DFT results

formula, space group, system, functional, remark, result
gaseous Ta(NEt2), -, name: (diethylamido)tantalum, CCSD(T)//ωB97X-D3(BJ), "not checked against measurements; not a one-electron transition, so may not be a spectrum's first strong band", vertical ionisation energy (VIE) 6.58 eV
B-doped rocksalt Ga0.75Sc0.25N with 12.5% of the cation sites substituted, -, "stress-free, one quasi-random Ga30Sc12B6N48 cell", HSE06 on r2SCAN+rVV10 geometries, not checked against measurements, "valence-band-edge shift from the wurtzite phase, referenced to the anions -0.17 eV; lowest unoccupied level relative to that of the wurtzite phase, aligned at the anions -0.15 eV"
bare Cu(111) surface, -, "reaction Hf(NMe2)4 → Hf(NMe2)3* + NMe2* (Hf(NMe2)4 = tetrakis(dimethylamido)hafnium) at a full inhibitor layer of CF3COOH (bound by CF3COOH → C2O2F3* + ½ H2; 6.1 per nm²), 1.48 nm² cell", optB88-vdW//r2SCAN+rVV10, "not checked against measurements; a lower path may exist; from a constrained structure, not a true saddle; the adsorbed precursor is ionized, so this holds only at about one per cell; the inhibitors move aside, over an unknown barrier", barrier height measured from the adsorbed state 4.88 eV
baddeleyite-type hafnium(IV) oxide, -, threefold O site, PBEsol, -, d(O–Hf) to the closest Hf atom 2.03 Å; spring constant for stretching between oxygen and the closest hafnium atom 7.2 eV/Å²; interatomic distance r_O–Hf (2nd nearest Hf) 2.04 Å; O–Hf stretching force constant for the 2nd nearest Hf atom 6.7 eV/Å²; distance between O and its 3rd closest Hf neighbor 2.12 Å; k_stretch(O–Hf) for the 3rd nearest Hf 4.1 eV/Å²
bare W(110) surface, -, "reaction HfCp(OMe)3 → Hf(C5H5)(OMe)2* + OMe* (HfCp(OMe)3 = (cyclopentadienyl)trimethoxohafnium) at a full inhibitor layer of bis(dimethylamino)dimethylsilane (bound by SiMe2(NMe2)2 → SiC4H12N* + C2H6N*; 1.3 per nm²), 1.48 nm² cell", optB88-vdW//r2SCAN+rVV10, "not checked against measurements; the inhibitors move aside, over an unknown barrier", energy of the adsorbed products relative to the separated reactants 1.12 eV
pseudomorphic Ru/Au(110), -, -, r2SCAN+rVV10, "this method missed its lab check on wetting; two layers have merged into one denser, buckled layer", ΔE per atom for adding monolayer 3 from unstrained bulk metal 0.27 eV
CH3C(CH2)NCCH2 adsorbed on the Si-terminated NiSi2(111) surface, -, -, RPBE//rev-vdW-DF2, the same calculation in rev-vdW-DF2 missed its lab check on binding energies, adsorption free energy in the harmonic approximation at 200 °C and 10 Pa 0.36 eV; adsorption free energy in the harmonic approximation at 300 °C and 10 Pa 0.68 eV; adsorption free energy in the harmonic approximation at 400 °C and 10 Pa 0.99 eV
nitrogen incorporated in place of oxygen in the amorphous In2O3 network, -, "at an O site originally bonded to In at 2.09 Å, In at 2.14 Å, In at 2.21 Å, In at 2.27 Å", r²SCAN, "a learned potential made the glass; not checked against measurements, and a related check on crystals missed; a single hole may be bound too weakly; one site in one model", effective U parameter (correlation energy) -0.37 eV
molybdenum, Im-3m, "suspended (100)-oriented film, 0.63 nm in thickness,, 4 atomic layers, 300 K, current along [001]", RPBE on rescaled r2SCAN geometries, not checked against measurements; functionals differ widely on its moments, width-normalised ballistic conductance for a chemical potential shift of -0.2 eV 11.1 G₀/nm; width-normalised ballistic conductance for a chemical potential shift of -0.1 eV 12.2 G₀/nm; width-normalised ballistic conductance for a chemical potential shift of +0.1 eV 8.57 G₀/nm; width-normalised ballistic conductance for a chemical potential shift of +0.2 eV 8.00 G₀/nm
single Zn atom on suspended single-layer 1H-TaS2 with one V_S in the top face, -, where it lands from below, rev-vdW-DF2, the same calculation in r2SCAN+rVV10 missed its lab check, "z − z_mid, with z_mid the mid-plane of the sheet -3.61 Å"
first transition state in the aqueous cleavage of the Si-H bond of Si(OSiH3)(SiH3)2-H (a cluster model of silicon's native oxide) by water, -, "3 further explicit waters, in pure water, associative path; at this point: Si-O forms and 2 H transfers", ωB97M-V/SMD//B3LYP-D4, -, Wiberg bond order (WBO) of the silicon–hydrogen bond to the leaving group 0.89; IAO partial charge of the central Si 0.70 e; leaving H atom charge (IAO) -0.18 e; Wiberg bond order (WBO) of the forming silicon–oxygen bond 0.45
cleavage of the Ga–O bond of the gallium silicate cluster model Ga(OH)2(H2O)-OSi(OH)3 by OH⁻ in water, -, "3 further explicit waters, etchant at 1 mol/L, hydrolysis", ωB97M-V/C-PCM//B3LYP-D4, "this method missed its lab check; includes the metal's uptake of water; the metal may hold too few waters; forms with a further bridge, which can be much lower, were left out", "reactant-complex free energy at 25 °C, referenced to the free reactants -87.4 kJ/mol; Gibbs energy of the transition state relative to the separated reactants (Ga-O breaks and 2 H transfers, 25 °C) -23.7 kJ/mol; Gibbs free energy of the product complex relative to the separated reactants at 25 °C -68.0 kJ/mol"